Computed values

Within r2SCAN, the (01-12) face of Ba24IrSb7(BO3)8 (P-3m1, trigonal) (remark: may be polar) is found to have a surface energy of 0.67 J m⁻².

Within r²SCAN+rVV10, the (10-2) surface of GdIn6GaSe20 (P1) is found to have a surface energy of 0.20 J m⁻².

Within r2SCAN, the (101) face of HfZr2Si (P42/n, tetragonal) is found to have a surface energy of 1.96 J m⁻².

The (100) face of V3WRe5Al (I4/mmm, tetragonal) was studied in r2SCAN, where its surface energy equals 3.35 J m⁻².

Within r2SCAN, the (100) face of Sr3SbI3 (I4132, cubic) is found to have a surface energy of 0.25 J m⁻².

The (10-11) surface of HoScReOs3 (R3m) was studied in r2SCAN, where its surface energy equals 2.35 J m⁻².

Within r²SCAN+rVV10, the (11-20) surface of MgIn3As3Te (R3m) is found to have a surface energy of 0.62 J m⁻².

Within r²SCAN+rVV10, the (0001) face of CeThO4 (P-3m1, trigonal) is found to have a surface energy of 0.65 J m⁻².

Within r2SCAN, the (100) face of Be8BCl3F16 (Pmm2, orthorhombic) is found to have a surface energy of 0.01 J m⁻².

The (001) face of Ti9Zn6Sn2N6 (P-1, triclinic) was studied in r2SCAN, where its surface energy equals 0.57 J m⁻².

The (210) face of Ta10Ni2Rh3 (Pnnm, orthorhombic) (nonmagnetic calculation) was studied in r2SCAN, where its surface energy equals 2.85 J m⁻².

Within r2SCAN, the (010) face of La2AlN3 (C2/c, monoclinic) is found to have a surface energy of 1.04 J m⁻².

Within r2SCAN, the (110) face of TaNi6Be (Fm-3m, cubic) is found to have a surface energy of 2.60 J m⁻².

The (110) face of thenardite-type silver(I) sulfate was studied in r2SCAN, where its surface energy equals 0.35 J m⁻².

Within r2SCAN, the (113) face of Ti2AlGeSi2 (Amm2, orthorhombic) is found to have a surface energy of 1.60 J m⁻².

Within r2SCAN, the (130) face of Hf3Pt3CuInSn2 (Imm2, orthorhombic) is found to have a surface energy of 1.90 J m⁻².

Within r2SCAN, the (11-20) surface of YAlO3 (R-3c) is found to have a surface energy of 1.52 J m⁻².

The (10-17) surface of TiVC (R-3m) was studied in r2SCAN, where its surface energy equals 2.11 J m⁻².

The (10-10) surface of V3GaC2 (P63/mmc) was studied in r2SCAN, where its surface energy equals 2.02 J m⁻².

The (111) face of Sc2TeS2 (Fddd, orthorhombic) was studied in r2SCAN, where its surface energy equals 0.49 J m⁻².

Within r2SCAN, the (110) face of NaGaSe2 (I-42d, tetragonal) is found to have a surface energy of 0.38 J m⁻².

The (02-1) face of Cs2PbTe2 (P-1, triclinic) was studied in r2SCAN, where its surface energy equals 0.12 J m⁻².

Within r²SCAN+rVV10, the (10-17) face of Ra2P2S6 (R-3m, rhombohedral) (remark: perhaps lowered by a distortion) is found to have a surface energy of 0.34 J m⁻².

Within r2SCAN, the (311) surface of ZrTaCo4 (F-43m) is found to have a surface energy of 2.49 J m⁻².